Formula	Space group	System	Theory	Formation energy [eV per atom]	measured
zinc-blende InSb	F-43m	no spin	r²SCAN+rVV10	-0.20	InSb (cubic, F-43m): formation enthalpy = -30.5 kJ/mol (298 K)
ordered Hg0.2Cd0.8S	R3m	-	HSE06+D3	-0.64	-
GdNa3I3Br3	Cm	-	r²SCAN+rVV10	-1.71	-
PtSnTe	P213	-	r²SCAN+rVV10	-0.57	-
La5Te5S2	C2/m	-	r²SCAN+rVV10	-2.04	-
PbAl2O4 (lead aluminate)	Ama2	-	r2SCAN	-2.73	-
ordered Sr1.25Ca0.75Si	Pm	-	r2SCAN	-0.52	-
LuW7S16 (lutetium tungsten sulfide)	R3m	-	HSE06+D3	-0.86	-
Na2Pt3Sb (sodium platinum antimonide)	R-3m	-	r2SCAN	-0.51	-
Ag6MgF12 (silver magnesium fluoride)	R-3	-	r²SCAN+rVV10	-1.69	-
NiRu3As6P2	P2/m	-	r2SCAN	-0.43	-
K2SrSnTe4 (potassium strontium tin telluride)	P21212	-	r²SCAN+rVV10	-1.12	-